r2SCAN meta-GGA run on monoclinic CoRuNi₂Ge₄ (#6) finished: computed band gap = 0.0 eV
DFT-LDA run on rhombohedral ordered Mg₀.₂Zn₀.₈O (#160), (0001) plane strained biaxially by +4.5% finished: mean electron effective mass = 0.13 m_e
r2SCAN meta-GGA run on Pt4SiGe3 (Pm), +1% biaxial strain in the (001) plane finished: density of states within about 0.2 eV of the Fermi level = 0.235 states/eV per atom, energy relative to the unstrained cell = 2.295 meV/atom, mean in-plane stress, positive in tension = 2.299 GPa
RPBE run on AlB2-type ScB₂, +2% uniaxial strain parallel to [112̄0] (remark: without LO-TO splitting) finished: highest zone-center phonon frequency = 769 cm-1
DFT-LDA run on rhombohedral AuAg₂PdIn (#160) finished: computed band gap = 0.0 eV
revPBE run on rhombohedral InSn (#166) (remark: doubtful: it includes the strain energy of another functional's geometry) finished: formation energy = 0.1 eV/atom
DFT (PBEsol) run on CdMnTe2 (R-3m) finished: density of states within about 0.4 eV of the Fermi level = 0.397 states/eV per atom, largest spin moment on one atom = 4.145 μB
MACE-MPA-0 (machine-learned potential) run on rhombohedral Mn₃SnN (#166), (0001) plane strained biaxially by +1.6% finished: volume = 13 Å³/atom